Task: estimate the rev-vdW-DF2//r²SCAN+rVV10 result for the reaction Hf(OCH3)* + 3 F* → HfF3(OCH3)(g) at the added Hf atom (originally bonded to 6 F) on HfF4(100) with one added HfF4 unit (1.52 nm² cell) (remark: not checked against measurements).
Answer: desorption energy (E_des) of the etch product 1.55 eV